formula	space group	functional	result
trigonal N2OTi2	No. 164	GGA-PBEsol	lowest ω_opt(Γ) (< 0 if imaginary) 132.6 1/cm
trigonal NbPt3S8	No. 164	LDA	DOS near EF (about ±0.4 eV) 0.210 states/eV per atom